Calculated properties

Crystal; Symmetry; Theory; Remark; E_mix (ref. GeS and GeSe, both P3m1) [meV per atom]
Ge8Se5S3; Cm; SCAN; doubtful: it includes the strain energy of another functional's geometry; 4.641